DFT results

crystal; space group; functional; remark; E_form [eV/atom]; measured
AlAgSSe; Cc, monoclinic; WC; doubtful: it includes the strain energy of another functional's geometry; -0.67; -
Pt₁₂W; Im-3, cubic; MACE-MPA-0 (machine-learned potential); -; -0.11; -
Fe₄AsPO₁₁; P1, triclinic; TM; "not the ground state; doubtful: it includes the strain energy of another functional's geometry"; -1.45; -
CrSi₂; Fddd, orthorhombic; AM05; doubtful: it includes the strain energy of another functional's geometry; -0.49; CrSi2 (P6222): formation enthalpy = -23.1 kcal/mol (298 K)